Simulation summary

- rhombohedral CrGaB₂O₆ [#148]: PBEsol+DMFT largest lasting moment of a d shell in the paramagnet 2.972 μB, largest instantaneous moment of a d shell 3.100 μB
- hexagonal Y₅Sb₃ [#193], As dopant on a Sb site (As(Sb)), 1 in 12: r2SCAN meta-GGA lattice constant a 8.945 Å, lattice constant c 6.320 Å, mean distance from the doped site to its 11 nearest neighbours 3.269 Å, change in volume per atom -1.098 %
- Ag3PtAlGa [Pm]: HSE06 hybrid DFT (remark: doubtful: it includes the strain energy of another functional's geometry) energy of formation -0.28 eV/atom
- tetragonal MnPd₈ (100) [#139], 8.2 Å film: r2SCAN meta-GGA (remark: doubtful: it includes the strain energy of another functional's geometry) surface energy 1.81 J/m2
- Ti2NbPd8 [C2/m], (001) surface, 18.0 Å film: v2-sregTM density of states within about 0.2 eV of the Fermi level 0.583 states/eV per atom
- tetragonal Y₃ScIr₄ (110) [#123], 11.6 Å film: HSE06 hybrid DFT (remark: doubtful: it includes the strain energy of another functional's geometry) surface energy 1.77 J/m2
- monoclinic Ba₂SrWO₆ [#12]: DFT-LDA (remark: doubtful: it includes the strain energy of another functional's geometry) energy of formation -3.14 eV/atom
- orthorhombic AgInHfS₄ [#74]: HSE06 hybrid DFT computed widest gap near the Fermi level 1.561 eV, computed gap between filled and empty levels 1.561 eV
- Pb5CdS6 [C2/m], (010) surface, 6.2 Å film: DFT (PBEsol) computed band gap 0.00 eV
- rhombohedral Al₇As₅Sb₂ [#160]: DFT (PBEsol) computed widest gap near the Fermi level 0.423 eV, computed gap between filled and empty levels 0.423 eV
- monoclinic IrNiRu₂Cu₂ [#12]: DFT (PBEsol) mean distance from Ni to its 12 nearest neighbours 2.599 Å, mean distance from Ru to its 12 nearest neighbours 2.604 Å
- monoclinic GaAlBAs₃ (010) [#8], 7.5 Å film: WC computed band gap 0.65 eV
- BeCdSSe [P3m1], (11-20) surface, 13.3 Å film: DFT (PBEsol) ionization energy 5.22 eV
- tetragonal NiAl₂O₄ [#141], Rh dopant on an Al site (Rh(Al)), 1 in 8: DFT (PBEsol) substitution energy 5.50 eV
- tetragonal CsTl₂NbTe₄ (001) [#121], 9.0 Å film: r2SCAN meta-GGA electron affinity 3.50 eV
- cation-ordered wurtzite Zn₃WN₄, Bi dopant on a Zn site (Bi(Zn)) (site 2 of 2), 1 in 12: HSE06 hybrid DFT lattice constant a 6.577 Å, lattice constant b 5.767 Å, lattice constant c 5.390 Å, mean distance from the doped site to its 4 nearest neighbours 2.391 Å, change in volume per atom 3.932 %
- trigonal Rb₂RhF₆ (112̄0) [#164], 5.9 Å film: r2SCAN+D3(BJ) largest spin moment on one atom 0.624 μB
- rhombohedral CaIr₂RhAl₄ [#166]: HSE06 hybrid DFT density of states within about 0.2 eV of the Fermi level 0.108 states/eV per atom
- hexagonal Ba₂Mg₆Sn₃ (101̄0) [#189], 22.7 Å film: HSE06 hybrid DFT density of states within about 0.2 eV of the Fermi level 0.280 states/eV per atom
- trigonal HfTiSi [#157], neutral vacant Si site (Va(Si)) (next to 6 Hf and 3 Ti), 27-atom cell, from the pure elements: r2SCAN meta-GGA defect formation energy 4.23 eV
- Ti4Mo [P-1], neutral Ti vacancy (next to 4 Mo and 10 Ti), 30-atom cell: DFT (PBEsol) density of states within about 0.4 eV of the Fermi level 1.385 states/eV per atom
- rhombohedral Cu₁₅IrAl₁₆O₃₂ [#166]: BEEF-vdW (remark: doubtful: the moment doesn't fit the electron count, so bands are partly filled on this k-mesh) largest spin moment on one atom 0.771 μB
- hexagonal Ca₂Mg₆Y [#191], neutral antisite Ca on the Mg sublattice (Ca(Mg)), 27-atom cell, from the pure elements: OFR2 (remark: doubtful: it includes the strain energy of another functional's geometry) defect formation energy 0.42 eV
- monoclinic Na₂ThAg₂Se₄ (001) [#12], 20.8 Å film: vdW-DF2 electron affinity 3.17 eV
- hexagonal Ti₄AuAsN₂ [#187]: DFT (PBEsol) bulk modulus 193 GPa
- Sr3YRhO6 [R-3c], Eu substituting for Y, 1 in 4: HISS computed gap between filled and empty levels 4.041 eV, net spin moment of the cell 6 μB, largest spin moment on one atom 5.938 μB
- monoclinic CsCu₂Cl₂I [#11]: DFT (PBEsol) computed smallest direct gap 2.091 eV
- Rb2LiAlH6 [Fm-3m], (110) surface, 5.6 Å film: TM electron affinity 1.81 eV
- orthorhombic Pd₁₄CuBi [#38], neutral vacant Pd site (Va(Pd)) (site 4 of 7), 32-atom cell: BEEF-vdW density of states within about 0.4 eV of the Fermi level 1.325 states/eV per atom
- tetragonal BaMg₂AgZn (100) [#107], 4.6 Å film: optB86b-vdW work function 2.97 eV
- In3Ga3PSb5 [Cm], Pb substituting for In (next to 1 P and 3 Sb), 1 in 9: r2SCAN meta-GGA (remark: doubtful) substitution energy 1.07 eV
- monoclinic Co₄Pd₃Pt₂Ni₄ [#8]: PET-OMat-S (machine-learned potential) bulk modulus 176 GPa